Within PBE, FeNi(112̄0) surface (#187) (film thickness 5.0 Å) is found to have an average nearest-neighbor distance of 2.426 Å, a film thickness t from the outermost nuclear positions of 3.665 Å and a minimum interatomic distance of 2.419 Å.